Computed values

- Zr2Ni12Si7 [P-3]: r2SCAN+rVV10 density of states within about 0.4 eV of the Fermi level 0.497 states/eV per atom
- Sr2HfPt4Ge3 [C222], Au on the Pt site (site 1 of 3), sublattice concentration 1/12: DFT (PBEsol) density of states within about 0.4 eV of the Fermi level 0.555 states/eV per atom
- TaTi3Mo2Pt2 [I4mm]: DFT (PBEsol) density of states within about 0.4 eV of the Fermi level 0.681 states/eV per atom, shear modulus (Hill average) 61.45 GPa, Young's modulus (Hill average) 168.2 GPa, highest zone-centre vibration of the computed cell 303.7 cm⁻¹, energy of mixing from Ti2MoPt and Ta2MoPt in the P4/mmm structure -15.72 meV/atom, Poisson's ratio (Hill average) 0.369
- PdAu4In [P-1]: DFT (PBEsol) density of states within about 0.4 eV of the Fermi level 0.325 states/eV per atom
- Pt12Pd3Ga [P4/mmm], neutral Pd-on-Pt antisite (site 3 of 5), 32-atom supercell: r2SCAN meta-GGA density of states within about 0.4 eV of the Fermi level 1.211 states/eV per atom
- SrMg4Ge3 [P4/mmm], neutral Ge vacancy (8-fold site), 32-atom cell: vdW-DF-cx density of states within about 0.4 eV of the Fermi level 0.255 states/eV per atom
- Pt2CuAl [P4/mmm], neutral Pt-on-Al antisite, 32-atom cell: BEEF-vdW density of states within about 0.4 eV of the Fermi level 0.324 states/eV per atom
- HfRu3C [Pm-3m], Sc on the Hf site, sublattice concentration 1/8: r2SCAN meta-GGA density of states within about 0.4 eV of the Fermi level 0.302 states/eV per atom